Relaxed structures from a DFT study of these cases:
- dimethylbis(methylcyclopentadienyl)hafnium adsorbed on a full inhibitor layer of aniline (bound by aniline → C6H6N* + ½ H2; 5.4 per nm²) on bare Cu(111)
- the reaction [C6H6N]* + Hf(MeCp)2Me2 → Me* + [C6H6N]Hf(MeCp)2Me (Hf(MeCp)2Me2 = dimethylbis(methylcyclopentadienyl)hafnium) at a full inhibitor layer of aniline (bound by aniline → C6H6N* + ½ H2; 5.4 per nm²) on bare Cu(111)
- the reaction Hf(MeCp)2Me2 → Hf(MeCp)2Me* + Me* (Hf(MeCp)2Me2 = dimethylbis(methylcyclopentadienyl)hafnium) at a full inhibitor layer of aniline (bound by aniline → C6H6N* + ½ H2; 5.4 per nm²) on bare Cu(111)
- dimethylbis(methylcyclopentadienyl)hafnium adsorbed on a full inhibitor layer of aniline (bound by aniline → C6H6N* + ½ H2; 5.4 per nm²), less one molecule per cell, on bare Cu(111)
- the reaction [C6H6N]* + Hf(MeCp)2Me2 → Me* + [C6H6N]Hf(MeCp)2Me (Hf(MeCp)2Me2 = dimethylbis(methylcyclopentadienyl)hafnium) at a full inhibitor layer of aniline (bound by aniline → C6H6N* + ½ H2; 5.4 per nm²), less one molecule per cell, on bare Cu(111)

They can include metastable forms and reference structures, such as a clean host or a free molecule. Learned potentials proposed many of the starting structures, and made any amorphous part.

A slab (C56Cu108H62HfN7), relaxed in r2SCAN+rVV10 with the first 54 atoms held:
234
Lattice="13.0813 0 0 -6.5407 11.3288 0 0 0 30" pbc="T T F"
Cu 2.907 0 6
Cu 7.267 0 6
Cu 11.628 0 6
Cu 0.727 1.259 6
Cu 5.087 1.259 6
Cu 9.448 1.259 6
Cu -1.454 2.518 6
Cu 2.907 2.518 6
Cu 7.267 2.518 6
Cu 0.727 3.776 6
Cu 5.087 3.776 6
Cu 9.448 3.776 6
Cu -1.454 5.035 6
Cu 2.907 5.035 6
Cu 7.267 5.035 6
Cu -3.634 6.294 6
Cu 0.727 6.294 6
Cu 5.087 6.294 6
Cu -1.454 7.553 6
Cu 2.907 7.553 6
Cu 7.267 7.553 6
Cu -3.634 8.811 6
Cu 0.727 8.811 6
Cu 5.087 8.811 6
Cu -5.814 10.07 6
Cu -1.453 10.07 6
Cu 2.907 10.07 6
Cu 1.454 0 8.056
Cu 5.814 0 8.056
Cu 10.174 0 8.056
Cu -0.727 1.259 8.056
Cu 3.634 1.259 8.056
Cu 7.994 1.259 8.056
Cu 1.454 2.518 8.056
Cu 5.814 2.518 8.056
Cu 10.174 2.518 8.056
Cu -0.727 3.776 8.056
Cu 3.634 3.776 8.056
Cu 7.994 3.776 8.056
Cu -2.907 5.035 8.056
Cu 1.454 5.035 8.056
Cu 5.814 5.035 8.056
Cu -0.727 6.294 8.056
Cu 3.634 6.294 8.056
Cu 7.994 6.294 8.056
Cu -2.907 7.553 8.056
Cu 1.454 7.553 8.056
Cu 5.814 7.553 8.056
Cu -5.087 8.811 8.056
Cu -0.727 8.811 8.056
Cu 3.634 8.811 8.056
Cu -2.907 10.07 8.056
Cu 1.454 10.07 8.056
Cu 5.814 10.07 8.056
Cu 6.55 1.222 10.115
Cu 10.905 1.201 10.101
Cu 2.164 1.279 10.083
Cu -0.023 2.506 10.062
Cu 4.354 2.502 10.103
Cu 8.722 2.506 10.079
Cu 2.163 3.763 10.079
Cu 6.51 3.757 10.126
Cu 10.892 3.763 10.07
Cu 4.367 5.009 10.077
Cu 8.718 5.014 10.105
Cu 0.015 5.071 10.126
Cu -2.206 6.272 10.116
Cu 2.174 6.301 10.099
Cu 6.551 6.28 10.092
Cu 8.72 7.548 10.144
Cu 0.025 7.563 10.147
Cu -2.186 8.785 10.09
Cu 2.182 8.794 10.12
Cu 6.539 8.767 10.142
Cu -4.395 10.04 10.092
Cu -0.032 10.061 10.132
Cu 4.377 10.062 10.092
Cu -2.187 11.309 10.079
Cu 2.163 11.303 10.102
Cu 6.52 11.316 10.09
Cu 4.347 7.568 10.159
Cu 2.838 0.06 12.019
Cu 11.6 2.455 12.05
Cu 2.903 5.02 12.015
Cu 5.105 1.204 12.086
Cu 9.448 1.248 12.072
Cu 0.699 1.29 12.084
Cu 7.296 2.477 12.107
Cu 9.476 3.715 12.141
Cu 0.694 3.751 12.114
Cu 7.258 4.935 12.124
Cu -1.447 4.983 12.131
Cu 5.089 6.253 12.074
Cu -1.437 7.475 12.081
Cu -3.656 8.839 12.148
Cu -5.812 10.092 12.133
Cu -1.549 10.053 12.149
Cu 2.975 10.072 12.064
Cu 2.875 2.507 12.181
Cu 5.107 3.75 12.243
Cu 9.475 6.233 12.195
Cu 7.244 7.48 12.215
Cu 5.079 8.792 12.222
Cu 0.731 8.889 12.159
Cu 7.293 0.016 12.275
Cu 0.753 6.248 12.312
Cu 2.952 7.511 12.251
H 5.354 11.136 13.206
N 5.757 10.217 13.396
N 3.968 3.139 13.724
N 8.231 6.629 13.705
N -2.678 9.621 13.772
N 0.638 10.118 13.837
N 1.812 6.996 13.851
H -0.741 7.784 13.926
Cu -0.834 3.546 14.008
H 1.564 7.945 14.13
H -0.335 10.023 14.127
H 3.437 3.868 14.202
H 8.674 7.371 14.25
H -3.179 10.416 14.167
H 9.55 0.015 14.25
H 6.413 2.427 14.515
C 7.868 5.609 14.645
C 4.295 2.148 14.684
H 1.317 4.486 14.665
H 5.769 6.091 14.713
C -1.513 7.695 14.697
H 9.865 4.834 14.771
H 5.735 8.023 14.845
C -2.516 8.666 14.781
C 6.12 10.116 14.752
H 0.026 0.875 14.971
C 5.623 1.868 15.008
C 2.291 6.369 15.023
C 1.395 10.146 15.025
H 2.243 1.677 15.109
C 6.565 5.492 15.143
C 2.618 10.815 15.124
C 8.857 4.767 15.17
C 1.951 5.052 15.349
C 3.276 1.478 15.379
C 6.061 8.886 15.409
C 6.522 11.244 15.478
H -0.551 6.004 15.582
C -1.357 6.724 15.674
H 3.339 8.12 15.705
C -1.024 3.123 15.873
C 3.055 7.101 15.946
C -3.378 8.627 15.89
C 5.928 0.983 16.036
H 11.338 2.309 15.995
H -4.185 9.347 15.961
H -0.069 9.028 16.138
C 8.578 3.913 16.229
C 6.292 4.644 16.209
C 0.882 9.544 16.188
H 6.963 0.826 16.309
H -0.066 2.805 16.295
C 3.283 10.902 16.342
H 10.754 0.12 16.402
C 3.588 0.589 16.395
H -1.377 3.998 16.427
H 9.365 3.284 16.629
C 2.328 4.498 16.569
H 5.281 4.58 16.587
C 4.916 0.34 16.732
H 2.035 3.482 16.803
C 7.303 3.88 16.779
C -2.21 6.701 16.766
C 6.36 8.785 16.76
C -6.282 11.145 16.835
H 2.787 0.088 16.923
C -3.22 7.655 16.867
C 3.417 6.55 17.163
H 6.302 7.814 17.24
H 0.532 0.703 17.396
C 1.55 9.627 17.398
C 3.057 5.243 17.487
H -2.092 5.941 17.526
C 6.72 9.916 17.488
C 2.758 10.311 17.486
H -1.382 10.978 17.531
H 7.086 3.23 17.618
H -3.913 7.634 17.702
H 3.985 7.152 17.865
H 0.273 6.238 18.291
H 1.123 9.149 18.273
H 3.359 4.806 18.433
H 3.288 10.385 18.428
H -1.23 2.301 18.466
H 6.941 9.853 18.547
H 2.403 2.129 18.66
H 10.219 4.602 18.807
H 10.409 1.418 18.956
H -3.456 11.138 19.095
C 11.3 1.931 19.332
C 0.155 6.571 19.313
H -1.96 7.274 19.389
H 1.393 4.028 19.475
C 2.077 1.635 19.573
C 2.46 0.325 19.817
H 11.92 1.198 19.848
C 10.376 4.3 19.832
C -1.019 7.116 19.892
C 10.896 3.044 20.24
H 2.168 6.211 20.2
N 0.879 3.645 20.26
C 1.159 6.573 20.312
C 1.276 2.342 20.491
Hf -0.605 4.919 21.027
C 9.975 5.019 20.991
H 9.517 5.996 21.002
C -4.485 10.995 20.973
C -0.754 7.439 21.244
H -4.185 9.972 21.157
C 0.598 7.093 21.496
C 0.919 1.678 21.678
C 10.877 3.029 21.65
C 1.289 0.361 21.903
H -2.731 7.927 21.931
C 10.304 4.243 22.115
C -1.69 8.095 22.206
H -1.53 9.177 22.22
H 11.219 2.215 22.269
H 0.378 2.226 22.437
H 1.105 7.205 22.442
H -5.548 11.209 22.829
H 10.159 4.52 23.148
C -0.02 4.791 23.206
H -1.543 7.729 23.223
H 1.073 4.834 23.279
H -0.345 3.865 23.69
H -0.409 5.609 23.821

A slab (C37Cu108H39N6), relaxed in r2SCAN+rVV10 with the first 54 atoms held:
190
Lattice="13.0813 0 0 -6.5407 11.3288 0 0 0 30" pbc="T T F"
Cu 2.907 0 6
Cu 7.267 0 6
Cu 11.628 0 6
Cu 0.727 1.259 6
Cu 5.087 1.259 6
Cu 9.448 1.259 6
Cu -1.454 2.518 6
Cu 2.907 2.518 6
Cu 7.267 2.518 6
Cu 0.727 3.776 6
Cu 5.087 3.776 6
Cu 9.448 3.776 6
Cu -1.454 5.035 6
Cu 2.907 5.035 6
Cu 7.267 5.035 6
Cu -3.634 6.294 6
Cu 0.727 6.294 6
Cu 5.087 6.294 6
Cu -1.454 7.553 6
Cu 2.907 7.553 6
Cu 7.267 7.553 6
Cu -3.634 8.811 6
Cu 0.727 8.811 6
Cu 5.087 8.811 6
Cu -5.814 10.07 6
Cu -1.453 10.07 6
Cu 2.907 10.07 6
Cu 1.454 0 8.056
Cu 5.814 0 8.056
Cu 10.174 0 8.056
Cu -0.727 1.259 8.056
Cu 3.634 1.259 8.056
Cu 7.994 1.259 8.056
Cu 1.454 2.518 8.056
Cu 5.814 2.518 8.056
Cu 10.174 2.518 8.056
Cu -0.727 3.776 8.056
Cu 3.634 3.776 8.056
Cu 7.994 3.776 8.056
Cu -2.907 5.035 8.056
Cu 1.454 5.035 8.056
Cu 5.814 5.035 8.056
Cu -0.727 6.294 8.056
Cu 3.634 6.294 8.056
Cu 7.994 6.294 8.056
Cu -2.907 7.553 8.056
Cu 1.454 7.553 8.056
Cu 5.814 7.553 8.056
Cu -5.087 8.811 8.056
Cu -0.727 8.811 8.056
Cu 3.634 8.811 8.056
Cu -2.907 10.07 8.056
Cu 1.454 10.07 8.056
Cu 5.814 10.07 8.056
Cu 6.547 1.221 10.117
Cu 10.911 1.209 10.126
Cu 2.173 1.273 10.077
Cu -0.027 2.508 10.076
Cu 4.354 2.499 10.109
Cu 8.716 2.501 10.073
Cu 2.165 3.76 10.086
Cu 6.506 3.755 10.124
Cu 10.895 3.756 10.073
Cu 4.365 5.009 10.081
Cu 8.71 5.018 10.1
Cu 0.004 5.066 10.138
Cu -2.214 6.263 10.121
Cu 2.176 6.301 10.091
Cu 6.552 6.286 10.093
Cu -4.353 7.541 10.149
Cu 0.025 7.566 10.136
Cu -2.183 8.787 10.088
Cu 2.182 8.801 10.122
Cu 6.538 8.771 10.134
Cu -4.386 10.032 10.096
Cu -0.028 10.062 10.133
Cu 4.377 10.067 10.093
Cu -2.18 11.303 10.085
Cu 2.172 11.318 10.115
Cu 6.523 11.311 10.081
Cu 4.348 7.572 10.158
Cu 2.853 0.049 12.02
Cu 2.894 5.026 12.021
Cu 5.103 1.195 12.098
Cu 0.715 1.279 12.059
Cu 9.457 1.28 12.112
Cu 7.281 2.483 12.108
Cu 11.633 2.483 12.096
Cu 9.444 3.73 12.118
Cu 0.697 3.751 12.116
Cu 7.242 4.941 12.112
Cu 5.092 6.262 12.072
Cu -1.448 7.472 12.066
Cu -5.791 10.09 12.123
Cu 2.976 10.083 12.068
Cu 2.878 2.488 12.199
Cu 5.081 3.755 12.245
Cu -1.47 4.983 12.159
Cu 2.956 7.517 12.241
Cu 7.255 7.514 12.2
Cu -3.632 8.82 12.16
Cu 5.081 8.799 12.226
Cu 0.722 8.884 12.161
Cu -1.543 10.036 12.175
Cu 7.292 0.017 12.271
Cu 9.437 6.218 12.25
Cu 0.734 6.262 12.263
H 5.368 11.146 13.163
N 5.777 10.234 13.376
N 3.97 3.12 13.75
N 8.206 6.84 13.763
N 1.781 6.988 13.801
N -2.662 9.53 13.813
N 0.647 10.11 13.831
Cu 10.911 3.582 14.044
H -0.827 7.547 14.025
H 1.528 7.929 14.105
H -0.318 10.005 14.141
H 3.372 3.807 14.213
H -4.266 7.511 14.23
H -3.171 10.342 14.161
H 3.063 11.282 14.155
H 5.663 6.092 14.323
H 6.479 2.49 14.421
H 1.067 4.526 14.592
C 4.376 2.18 14.731
C 6.179 10.186 14.724
H 0.072 0.958 14.834
C 7.771 5.925 14.753
C -1.476 7.672 14.896
H 5.827 8.086 14.927
C -2.436 8.689 14.915
C 5.729 1.94 14.986
C 6.42 5.622 14.951
C 2.197 6.315 14.974
C 1.432 10.152 14.999
C 2.678 10.783 15.05
H 2.368 1.705 15.319
C 1.737 5.03 15.287
C 0.05 0.021 15.387
C 6.149 8.985 15.436
C 3.419 1.543 15.535
H 9.761 5.569 15.457
C 8.712 5.344 15.612
H 3.366 7.98 15.673
H -0.485 2.905 15.796
C -1.536 3.199 15.816
C 2.994 6.988 15.912
C 6.116 1.124 16.042
C 6.024 4.803 16.001
H -0.453 6.132 15.971
C -1.228 6.888 16.016
H 4.972 4.597 16.144
C -3.188 8.85 16.09
H -3.977 9.593 16.109
H 10.946 2.388 16.241
H -0.04 9.125 16.181
C 0.93 9.602 16.19
C 3.376 10.884 16.247
H 10.858 0.085 16.27
H 7.171 0.994 16.252
H -1.644 4.099 16.43
C 2.028 4.46 16.525
C 3.811 0.741 16.595
C 8.314 4.533 16.663
C -6.182 11.318 16.739
H 1.63 3.482 16.768
C 6.478 8.952 16.782
C 5.163 0.527 16.854
C 6.964 4.27 16.873
C 3.269 6.418 17.144
H 3.059 0.272 17.218
H 0.633 0.91 17.244
C -1.941 7.098 17.19
C -2.934 8.075 17.21
H 9.066 4.099 17.313
H 6.442 8.004 17.31
C 1.637 9.69 17.378
C 6.842 10.119 17.449
C 2.866 10.337 17.419
C 2.783 5.152 17.463
H 6.646 3.632 17.689
H -1.072 11.226 17.68
H 3.874 6.967 17.857
H -1.74 6.494 18.068
H -3.532 8.228 18.102
H 1.217 9.248 18.275
H 3.421 10.426 18.346
H 2.995 4.708 18.429
H 7.082 10.098 18.506

A molecule (C19H23HfN), relaxed in r2SCAN+rVV10:
44
C19H23HfN
N 1.136 -0.944 -0.232
C 1.396 -1.172 -1.559
C 0.888 -0.312 -2.553
C 1.143 -0.54 -3.897
C 1.911 -1.624 -4.305
C 2.425 -2.481 -3.335
C 2.175 -2.265 -1.991
H 1.599 -1.628 0.359
H 0.292 0.545 -2.255
H 0.736 0.143 -4.635
H 2.108 -1.797 -5.355
H 3.028 -3.332 -3.631
H 2.583 -2.943 -1.247
Hf -0.102 0.312 0.895
C -1.959 -0.577 -0.571
C -1.823 -1.53 0.466
C -1.392 -2.949 0.303
C -2.179 -0.886 1.673
C -2.542 0.453 1.384
C -2.408 0.641 -0.012
H -1.73 -0.756 -1.612
H -0.877 -3.314 1.193
H -0.721 -3.057 -0.55
H -2.257 -3.597 0.135
H -2.17 -1.34 2.652
H -2.872 1.189 2.1
H -2.616 1.548 -0.557
C 0.169 2.61 -0.068
C -0.297 2.846 1.255
C -1.539 3.58 1.641
C 0.704 2.378 2.134
C 1.794 1.898 1.364
C 1.47 2.057 0.005
H -0.362 2.867 -0.974
H -2.372 3.366 0.97
H -1.363 4.658 1.602
H -1.848 3.338 2.658
H 0.649 2.394 3.212
H 2.698 1.453 1.752
H 2.075 1.745 -0.833
C 0.524 -0.614 2.842
H 1.59 -0.451 3.029
H -0.011 -0.218 3.711
H 0.346 -1.695 2.836

A slab (C56Cu108H62HfN7), relaxed in r2SCAN+rVV10 with the first 54 atoms held:
234
Lattice="13.0813 0 0 -6.5407 11.3288 0 0 0 32.5" pbc="T T F"
Cu 2.907 0 6
Cu 7.267 0 6
Cu 11.628 0 6
Cu 0.727 1.259 6
Cu 5.087 1.259 6
Cu 9.448 1.259 6
Cu -1.454 2.518 6
Cu 2.907 2.518 6
Cu 7.267 2.518 6
Cu 0.727 3.776 6
Cu 5.087 3.776 6
Cu 9.448 3.776 6
Cu -1.454 5.035 6
Cu 2.907 5.035 6
Cu 7.267 5.035 6
Cu -3.634 6.294 6
Cu 0.727 6.294 6
Cu 5.087 6.294 6
Cu -1.454 7.553 6
Cu 2.907 7.553 6
Cu 7.267 7.553 6
Cu -3.634 8.811 6
Cu 0.727 8.811 6
Cu 5.087 8.811 6
Cu -5.814 10.07 6
Cu -1.453 10.07 6
Cu 2.907 10.07 6
Cu 1.454 0 8.056
Cu 5.814 0 8.056
Cu 10.174 0 8.056
Cu -0.727 1.259 8.056
Cu 3.634 1.259 8.056
Cu 7.994 1.259 8.056
Cu 1.454 2.518 8.056
Cu 5.814 2.518 8.056
Cu 10.174 2.518 8.056
Cu -0.727 3.776 8.056
Cu 3.634 3.776 8.056
Cu 7.994 3.776 8.056
Cu -2.907 5.035 8.056
Cu 1.454 5.035 8.056
Cu 5.814 5.035 8.056
Cu -0.727 6.294 8.056
Cu 3.634 6.294 8.056
Cu 7.994 6.294 8.056
Cu -2.907 7.553 8.056
Cu 1.454 7.553 8.056
Cu 5.814 7.553 8.056
Cu -5.087 8.811 8.056
Cu -0.727 8.811 8.056
Cu 3.634 8.811 8.056
Cu -2.907 10.07 8.056
Cu 1.454 10.07 8.056
Cu 5.814 10.07 8.056
Cu 8.686 0 10.069
Cu 6.533 1.211 10.096
Cu 10.893 1.233 10.075
Cu 2.175 1.279 10.142
Cu -0.001 2.474 10.115
Cu 4.346 2.501 10.087
Cu 8.713 2.515 10.066
Cu 6.489 3.748 10.094
Cu 2.176 3.778 10.113
Cu 10.906 3.752 10.073
Cu 4.322 5.003 10.135
Cu 8.732 5.029 10.092
Cu 0.005 5.054 10.093
Cu -2.217 6.279 10.108
Cu 2.188 6.318 10.127
Cu 6.553 6.28 10.087
Cu 4.363 7.538 10.083
Cu 0.027 7.551 10.147
Cu -2.186 8.79 10.079
Cu 2.175 8.801 10.093
Cu -0.033 10.047 10.139
Cu 4.387 10.035 10.078
Cu -4.352 10.057 10.114
Cu -6.522 11.319 10.1
Cu -2.225 11.303 10.129
Cu -4.358 7.553 10.162
Cu 6.536 8.746 10.165
Cu 7.259 4.94 12.036
Cu 2.93 10.162 11.995
Cu 11.624 0.005 12.091
Cu 5.098 1.217 12.064
Cu 9.452 1.27 12.095
Cu 7.286 2.462 12.063
Cu 11.603 2.49 12.126
Cu 0.673 3.738 12.064
Cu 9.465 3.729 12.105
Cu -1.479 4.984 12.087
Cu 5.114 6.239 12.054
Cu -1.432 7.49 12.059
Cu 3.015 7.642 12.148
Cu 7.255 10.013 12.07
Cu 2.817 0.084 12.199
Cu 2.959 2.6 12.174
Cu 5.117 3.735 12.249
Cu 2.823 5.13 12.175
Cu 0.692 6.291 12.244
Cu -3.605 8.806 12.182
Cu 0.795 8.813 12.21
Cu 5.146 8.803 12.243
Cu -1.522 10.031 12.158
Cu 0.707 11.322 12.232
Cu 0.669 1.244 12.286
Cu 9.45 6.239 12.252
Cu 7.281 7.432 12.296
N 3.96 3.317 13.837
N 1.842 5.888 13.836
N 3.942 8.446 13.806
N -2.591 9.46 13.816
N 0.68 10.125 13.808
N 1.809 0.772 13.877
H 7.459 4.224 13.866
N 8.387 6.796 13.896
H -1.604 6.914 14.025
H 0.439 3.579 14.146
H 3.477 4.176 14.098
H 2.33 6.742 14.101
H 3.465 9.314 14.053
H -0.227 9.742 14.077
H 7.143 9.669 14.062
H -3.017 10.329 14.134
H 5.394 1.021 14.203
H 2.262 1.632 14.179
H 8.919 0.825 14.331
H 5.199 6.06 14.251
H -4.339 7.672 14.274
C 7.839 4.584 14.83
C 1.479 0.065 15.043
C 4.354 2.722 15.048
C 1.408 5.303 15.03
C 8.28 5.903 14.973
C -1.695 7.467 14.967
C 4.369 7.904 15.03
C -2.214 8.766 14.981
C -5.649 10.125 15.016
C 1.34 10.397 15.022
C 5.083 1.533 15.118
C 0.696 4.099 15.073
C 4.986 6.656 15.144
C 8.718 0.178 15.185
H 7.462 2.681 15.727
C 7.817 3.691 15.889
H 0.434 8.73 16.035
H -1.04 5.78 16.092
C -1.375 6.806 16.141
H 6.804 8.402 16.104
H 3.756 9.641 16.125
H 3.43 4.258 16.233
H 2.242 6.875 16.247
C 4.161 8.643 16.204
C -2.385 9.377 16.232
C 7.221 9.397 16.174
C 1.056 9.61 16.15
C 1.802 0.597 16.303
C 5.459 1.002 16.345
H -0.283 2.626 16.268
C 4.001 3.341 16.258
C 0.28 3.553 16.278
C 1.696 5.938 16.251
C 8.648 6.307 16.267
H -2.804 10.373 16.275
H 6.034 0.089 16.375
C 9.202 0.526 16.441
H 2.27 1.573 16.361
C 5.352 6.161 16.389
H -4.109 7.327 16.429
H 9.823 1.409 16.546
H 5.846 5.203 16.451
C 8.219 4.099 17.156
C 8.621 5.419 17.333
C -1.522 7.436 17.373
C 4.491 8.13 17.446
C -2.035 8.727 17.405
C -5.523 9.93 17.414
C 1.515 9.981 17.404
C 5.115 1.632 17.536
C 4.382 2.811 17.48
C 0.582 4.186 17.481
C 1.292 5.383 17.452
C -4.966 11.201 17.464
C 5.086 6.878 17.55
C 2.311 11.113 17.564
H 8.201 3.4 17.984
H -0.455 1.339 18.314
H 8.93 5.772 18.312
H -1.268 6.911 18.286
H 4.303 8.734 18.328
H 7.404 9.346 18.314
H 1.249 9.371 18.262
H 1.876 0.3 18.414
H 4.102 3.334 18.389
H 0.256 3.763 18.423
H 1.522 5.91 18.371
H -2.178 9.24 18.351
H 9.209 0.082 18.541
H 5.422 1.208 18.484
H 5.37 6.471 18.514
H 10.925 3.407 18.654
C 11.825 1.405 19.035
C 10.923 2.477 19.205
H 1.856 2.23 19.451
C 11.479 0.397 19.974
H 5.42 10.764 20.077
C 10.03 2.131 20.247
H 2.017 4.844 20.182
H -0.514 5.041 20.237
C 1.637 2.116 20.504
H 9.242 2.757 20.64
C 10.354 0.834 20.714
H -5.344 11.267 20.716
H -2.064 4.8 21.032
C -0.997 4.559 21.095
C 1.306 0.91 21.174
C 2.18 4.548 21.218
H 2.262 10.783 21.193
Hf -0.73 2.34 21.273
H 3.254 4.611 21.414
C 1.7 3.158 21.463
C 9.584 0.026 21.704
H 1.681 5.272 21.861
H -0.604 5.045 21.995
H 3.683 10.642 22.225
H 9.099 0.655 22.449
C 1.123 1.211 22.539
C 1.355 2.596 22.712
H 10.315 2.516 23.218
H 0.83 0.516 23.312
C 11.353 2.17 23.272
H 1.276 3.139 23.642
H 11.333 1.159 23.692
H -1.207 2.801 24

A slab (C56Cu108H62HfN7), relaxed in r2SCAN+rVV10 with the first 54 atoms held:
234
Lattice="13.0813 0 0 -6.5407 11.3288 0 0 0 32.5" pbc="T T F"
Cu 2.907 0 6
Cu 7.267 0 6
Cu 11.628 0 6
Cu 0.727 1.259 6
Cu 5.087 1.259 6
Cu 9.448 1.259 6
Cu -1.454 2.518 6
Cu 2.907 2.518 6
Cu 7.267 2.518 6
Cu 0.727 3.776 6
Cu 5.087 3.776 6
Cu 9.448 3.776 6
Cu -1.454 5.035 6
Cu 2.907 5.035 6
Cu 7.267 5.035 6
Cu -3.634 6.294 6
Cu 0.727 6.294 6
Cu 5.087 6.294 6
Cu -1.454 7.553 6
Cu 2.907 7.553 6
Cu 7.267 7.553 6
Cu -3.634 8.811 6
Cu 0.727 8.811 6
Cu 5.087 8.811 6
Cu -5.814 10.07 6
Cu -1.453 10.07 6
Cu 2.907 10.07 6
Cu 1.454 0 8.056
Cu 5.814 0 8.056
Cu 10.174 0 8.056
Cu -0.727 1.259 8.056
Cu 3.634 1.259 8.056
Cu 7.994 1.259 8.056
Cu 1.454 2.518 8.056
Cu 5.814 2.518 8.056
Cu 10.174 2.518 8.056
Cu -0.727 3.776 8.056
Cu 3.634 3.776 8.056
Cu 7.994 3.776 8.056
Cu -2.907 5.035 8.056
Cu 1.454 5.035 8.056
Cu 5.814 5.035 8.056
Cu -0.727 6.294 8.056
Cu 3.634 6.294 8.056
Cu 7.994 6.294 8.056
Cu -2.907 7.553 8.056
Cu 1.454 7.553 8.056
Cu 5.814 7.553 8.056
Cu -5.087 8.811 8.056
Cu -0.727 8.811 8.056
Cu 3.634 8.811 8.056
Cu -2.907 10.07 8.056
Cu 1.454 10.07 8.056
Cu 5.814 10.07 8.056
Cu 6.532 1.21 10.097
Cu 10.891 1.232 10.075
Cu 2.174 1.279 10.143
Cu -0.002 2.474 10.113
Cu 4.345 2.5 10.089
Cu 8.712 2.515 10.066
Cu 6.488 3.748 10.095
Cu 2.176 3.777 10.113
Cu 10.905 3.753 10.073
Cu 4.321 5.002 10.137
Cu 8.73 5.029 10.092
Cu 0.005 5.055 10.093
Cu -2.218 6.28 10.108
Cu 2.188 6.316 10.129
Cu 6.552 6.281 10.087
Cu 4.362 7.538 10.084
Cu 0.027 7.551 10.148
Cu -2.187 8.79 10.079
Cu 2.174 8.801 10.094
Cu -0.033 10.047 10.141
Cu 4.386 10.034 10.079
Cu -4.354 10.058 10.115
Cu -6.523 11.319 10.1
Cu -2.226 11.304 10.129
Cu 2.145 11.328 10.07
Cu -4.358 7.554 10.161
Cu 6.535 8.746 10.165
Cu 7.256 4.941 12.034
Cu 2.929 10.16 11.997
Cu 11.622 0.004 12.09
Cu 5.096 1.216 12.066
Cu 9.45 1.269 12.096
Cu 7.284 2.461 12.062
Cu 11.6 2.49 12.122
Cu 0.673 3.738 12.059
Cu 9.463 3.729 12.102
Cu -1.479 4.986 12.086
Cu 5.112 6.238 12.055
Cu -1.432 7.49 12.061
Cu 3.009 7.638 12.15
Cu 7.252 10.012 12.07
Cu 2.812 0.088 12.201
Cu 2.959 2.6 12.177
Cu 2.82 5.128 12.179
Cu 9.451 6.24 12.249
Cu 0.695 6.294 12.248
Cu -3.607 8.809 12.182
Cu 0.792 8.814 12.212
Cu 5.143 8.8 12.243
Cu -1.523 10.032 12.158
Cu 0.707 11.322 12.236
Cu 0.666 1.245 12.285
Cu 5.116 3.734 12.255
Cu 7.282 7.432 12.296
N 3.959 3.311 13.844
H 7.529 4.204 13.841
N 1.837 5.881 13.846
N 3.938 8.435 13.804
N -2.598 9.475 13.813
N 0.678 10.123 13.813
N 1.798 0.777 13.882
N 8.397 6.793 13.895
H -1.602 6.936 14.035
H 0.383 3.601 14.093
H 3.474 4.168 14.106
H 2.334 6.725 14.125
H 3.465 9.303 14.057
H -0.231 9.746 14.082
H 7.157 9.663 14.052
H -3.024 10.347 14.126
H 5.418 1.029 14.208
H 2.243 1.64 14.187
H 5.19 6.041 14.232
H 8.932 0.81 14.338
H -4.332 7.67 14.275
C 7.869 4.574 14.817
C 1.46 0.069 15.045
C 0.638 4.099 15.033
C 1.379 5.286 15.026
C 8.288 5.899 14.97
C -1.705 7.489 14.975
C 4.363 7.881 15.025
C -2.226 8.787 14.982
C -5.656 10.124 15.01
C 1.343 10.387 15.027
C 5.094 1.531 15.124
C 4.35 2.712 15.054
C 4.978 6.632 15.129
C 8.729 0.162 15.191
H 7.489 2.667 15.705
C 7.829 3.681 15.876
H 0.426 8.725 16.039
H -1.056 5.806 16.11
H 6.795 8.395 16.087
H 3.752 9.61 16.133
H -0.409 2.632 16.178
C 0.18 3.542 16.217
H 3.398 4.229 16.241
C -1.393 6.832 16.153
C 4.155 8.61 16.204
C -2.407 9.401 16.23
C 7.203 9.393 16.164
C 1.055 9.6 16.154
C 1.761 0.604 16.309
C 3.981 3.319 16.266
C 1.669 5.885 16.265
C 8.633 6.304 16.27
H 2.245 6.804 16.289
H -2.828 10.397 16.268
H 6.055 0.094 16.38
C 9.222 0.501 16.446
C 5.469 1 16.35
H 2.218 1.584 16.374
H 5.838 5.168 16.423
C 5.346 6.128 16.369
H -4.133 7.326 16.438
H 9.85 1.378 16.55
C 8.195 4.095 17.151
C 8.59 5.417 17.335
C 0.472 4.147 17.436
C 1.227 5.316 17.448
C -1.55 7.465 17.382
C 4.488 8.089 17.442
C -2.064 8.756 17.408
C -5.561 9.927 17.408
C 1.524 9.962 17.407
C 5.11 1.62 17.542
C 4.361 2.789 17.488
C 5.083 6.837 17.536
C -5.017 11.204 17.467
C 2.332 11.086 17.568
H 8.153 3.399 17.979
H -0.501 1.366 18.263
H 8.878 5.771 18.32
H -1.305 6.943 18.3
H 4.304 8.688 18.328
H 7.355 9.344 18.307
H 1.258 9.351 18.263
H 1.804 0.303 18.424
H 4.067 3.302 18.399
H 0.103 3.724 18.36
H 1.459 5.809 18.386
H -2.216 9.27 18.351
H 9.243 0.041 18.545
H 5.416 1.193 18.49
H 10.653 3.23 18.533
H 5.368 6.422 18.496
C 11.809 1.387 19.017
C 10.786 2.354 19.152
H 1.695 2.3 19.274
H -0.995 5.072 19.874
C 11.624 0.417 20.034
H 7.847 2.279 20.141
C 9.958 1.988 20.242
H 5.691 10.867 20.189
C 1.546 2.391 20.339
H 8.752 3.751 20.479
H 1.564 4.596 20.639
C 8.711 2.679 20.681
C 10.487 0.792 20.787
C -1.317 4.679 20.845
H -2.401 4.822 20.897
H 1.404 0.276 21.036
C 1.489 3.605 21.061
Hf -0.789 2.518 21.177
C 1.394 1.33 21.267
H 10.088 0.269 21.643
H -0.867 5.319 21.612
H 8.525 2.537 21.745
C 1.308 3.309 22.434
C 1.246 1.9 22.552
C 11.378 2.341 23.217
H 10.302 2.544 23.182
H 0.652 5.165 23.301
H 1.093 1.36 23.474
C 1.259 4.294 23.554
H 11.499 1.354 23.676
H 2.264 4.653 23.789
H -1.257 3.067 23.904
H 0.849 3.844 24.457
